DFT results

hydroxylated α-Al2O3(0001), with 15.3 bridging OH per nm², C atom (bonded to 2 H, C and Al; one of 3 alike) of intact adsorbed Al(iBu)3, coverage 0.73 per nm² / r2SCAN ΔSCF on r2SCAN+rVV10 geometries (remark: not checked against measurements) / core-level C 1s binding-energy shift (relative to C bonded to 2 H, C and Al in gaseous Al(iBu)3) -1.65 eV / initial-state part of the C 1s shift (relative to C bonded to 2 H, C and Al in gaseous Al(iBu)3) -0.81 eV / final-state (screening) part of the C 1s shift (relative to C bonded to 2 H, C and Al in gaseous Al(iBu)3) -0.84 eV
bare amorphous HfO2, C atom (in C2H5O; bonded to 2 H, O and C) of reacted EtOH (split into C2H5O (on Hf) and H (on O)), coverage 0.84 per nm² / HSE06 ΔSCF on r2SCAN+rVV10 geometries (remark: not checked against measurements; one small patch, and a learned potential made the glass; other products may be lower) / C 1s core-electron binding-energy shift referenced to the C with 2 H, O and C neighbours in gas-phase EtOH -0.71 eV
Si(100)-(2×1) with every dimer capped by one NH2 and one H, the NH2 groups aligned on one side of the row, C atom (in CH2O2; bonded to H and 2 O, and to Si of the surface) of reacted HCOOH (inserted into a surface Si-Si bond), coverage 0.85 per nm² / PBEsol ΔSCF on r2SCAN+rVV10 geometries (remark: not checked against measurements; other products may be lower) / C 1s CLS (ref. C bonded to H and 2 O in HCOOH gas) -4.30 eV
(101) face of alpha-cristobalite SiO2 carrying 4.9 hydroxyls per square nanometre as single silanols, C atom (in C10H10LaO3; bonded to H, O and 2 C; one of 2 alike) of the adsorbed product of the step O-La(C5H5)2* + O3 → O-La(C5H5)(C5H5O3)* (earlier: LaCp3 binds at O-H and loses Cp as CpH), coverage 0.61 per nm² / PBEsol ΔSCF on r2SCAN+rVV10 geometries (remark: not checked against measurements; the product may have lower forms; less sure, as electrons probably drifted into a level that the hole pulls down) / core-level C 1s binding-energy shift (relative to C bonded to H, 2 C and La in gaseous LaCp3) 1.60 eV
bare (0001) face of beta-Si3N4, C atom (in C2H6N; bonded to 3 H and N; 1.7 Å above the adsorbate-free surface's top heavy atom) of reacted Ti(NMe2)4 (split into C6H18N3Ti (on N and Si) and C2H6N (on Si)), coverage 0.67 per nm² / HSE06 ΔSCF on r2SCAN+rVV10 geometries (remark: not checked against measurements; the surface is metastable, as it has a lower form; other products may be lower) / C 1s BE shift, ref. C bonded to 3 H and N in gaseous Ti(NMe2)4, averaged over 8 such atoms -0.47 eV